DFT results

compound; space group; theory; remark; energy of mixing from Ba2ZrTiO6 and Sr2ZrTiO6 in the P4/mmm structure [meV/atom]
ordered Ba0.5Sr0.5Zr0.5Ti0.5O3; Pmmm; DFT-PBE; doubtful: the cell and its end members may not have kept one structure; 2.529